Computed values

monoclinic ZrO2, complex formed by substitutional La on the Zr site and substitutional Si on the Zr site, charge 0, spin 1/2, about C1 symmetry, nucleus: Zr with 7 O at 2.06 to 2.28 Å, 2.19 Å from the atom with the most spin by HSE06 (remark: a lower, rearranged state exists) -> ⁹¹Zr nuclear quadrupole coupling constant (NQCC) 12.5 MHz, asymmetry parameter of the electric-field-gradient (EFG) tensor 0.86, net spin within the atom's Voronoi cell -0.002 electrons, local s-channel spin population (PAW-sphere projection) -0.001 electrons, d-orbital spin population in the atom's PAW sphere -0.003 electrons